Computed values

crystal & case & method & remark & result \\
\hline
clean W(110) & reaction [C6H5N]H* + Y(MeCp)3 → [C6H5N]Y(MeCp)2* + MeCpH (Y(MeCp)3 = tris(methylcyclopentadienyl)yttrium) at a full inhibitor layer of aniline (bound by aniline → C6H6N* + ½ H2; 2.7 per nm²), in-plane cell area 1.48 nm², pressure of the gas 10 Pa & transition-state theory on r2SCAN+rVV10 & not checked against measurements; with estimated vibrations & log10 of the net rate per site in s⁻¹, ignoring competing reactions (150 °C) -11.1; log10 of the net rate per site in s⁻¹, ignoring competing reactions (250 °C) -9.6; log10 of the net rate per site in s⁻¹, ignoring competing reactions (350 °C) -8.5 \\
bare Cu(110) & reaction Ru(tmm)(CO)3 → Ru(tmm)(CO)2* + CO* (Ru(tmm)(CO)3 = tricarbonyl(trimethylenemethane)ruthenium), 1.08 nm² cell, gas at 10 Pa & transition-state theory on rev-vdW-DF2//r2SCAN+rVV10 & this method missed its lab check on sticking probabilities; a higher saddle may lie on the way; the adsorbed molecule has a nearly broken bond; the product can fall back, so it assumes a further step that takes 1 s; with estimated vibrations & log10 of the net rate per site in s⁻¹, ignoring competing reactions (150 °C) -7.1; log10 of the net rate per site in s⁻¹, ignoring competing reactions (250 °C) -5.5; log10 of the net rate per site in s⁻¹, ignoring competing reactions (350 °C) -4.5; log10 of the net rate per site in s⁻¹, ignoring competing reactions (450 °C) -4.0 \\
TiN (100), bare & reaction [C6H6N]* + LaCp3 → C5H5* + [C6H6N]La(C5H5)2 (LaCp3 = tris(cyclopentadienyl)lanthanum) at a full inhibitor layer of aniline (bound by aniline → C6H6N* + ½ H2; 4.5 per nm²), in-plane cell area 1.78 nm², pressure of the gas 10 Pa & transition-state theory on rev-vdW-DF2//r2SCAN+rVV10 & not checked against measurements; an inhibitor lifts off the surface, over an unknown barrier; from a constrained structure, not a true saddle; its electronic state is in doubt; the final products' energy is unknown; with estimated vibrations & log10 of the net rate per site in s⁻¹, ignoring competing reactions (150 °C) -29.7; log10 of the net rate per site in s⁻¹, ignoring competing reactions (250 °C) -24.3; log10 of the net rate per site in s⁻¹, ignoring competing reactions (350 °C) -20.5 \\
clean Ru(0001) & reaction [C11H26NSi]* + Hf(NMe2)4 → NMe2* + [C11H26NSi]Hf(NMe2)3* (Hf(NMe2)4 = tetrakis(dimethylamido)hafnium) at a full inhibitor layer of (dimethylamino)dimethyl(octyl)silane (bound by SiMe2(nOct)(NMe2) → SiC12H28N* + ½ H2; 1.9 per nm²), less one molecule per cell,, in-plane cell area 1.57 nm², pressure of the gas 10 Pa & transition-state theory on r2SCAN+rVV10 & not checked against measurements; from a constrained structure, not a true saddle; the final products' energy is unknown; the reference layer relaxed to a lower form; with estimated vibrations & log10 of the net rate per site in s⁻¹, ignoring competing reactions (150 °C) -23.0; log10 of the net rate per site in s⁻¹, ignoring competing reactions (250 °C) -19.8; log10 of the net rate per site in s⁻¹, ignoring competing reactions (350 °C) -17.7 \\
amorphous SiO2 with 4.1×10¹⁴ OH/cm² & reaction O-H* + HfCl4 → O-HfCl3* + HCl at a full inhibitor layer of (dimethylamino)dimethyl(octyl)silane (bound by SiMe2(nOct)(NMe2) + H* → SiC10H23* + C2H7N; 2.8 per nm²), in-plane cell area 1.45 nm², pressure of the gas 10 Pa & transition-state theory on rev-vdW-DF2//r2SCAN+rVV10 & not checked against measurements; one patch of a glass that a learned potential made; the slab has a lower form; with estimated vibrations & log10 of the net rate per site in s⁻¹, ignoring competing reactions (150 °C) -23.6; log10 of the net rate per site in s⁻¹, ignoring competing reactions (250 °C) -19.3; log10 of the net rate per site in s⁻¹, ignoring competing reactions (350 °C) -16.3 \\
amorphous HfO2 with 6.7×10¹⁴ OH/cm² & reaction O-H* + HfCp(NMe2)3 → O-Hf(C5H5)(NMe2)2* + HNMe2 (HfCp(NMe2)3 = (cyclopentadienyl)tris(dimethylamido)hafnium) at a full inhibitor layer of 1,3-dimethylimidazol-2-ylidene (bound by IMe + H* → C5H9N2*; 0.8 per nm²), in-plane cell area 1.19 nm², pressure of the gas 10 Pa & transition-state theory on rev-vdW-DF2//r2SCAN+rVV10 & not checked against measurements; from a constrained structure, not a true saddle; one patch of a glass that a learned potential made; the rate leaves out the wait in a deeper state, so may be far too fast; the top may be a constrained point on the way into the layer; with estimated vibrations & log10 of the net rate per site in s⁻¹, ignoring competing reactions (150 °C) 1.3; log10 of the net rate per site in s⁻¹, ignoring competing reactions (250 °C) -0.1; log10 of the net rate per site in s⁻¹, ignoring competing reactions (350 °C) -1.1 \\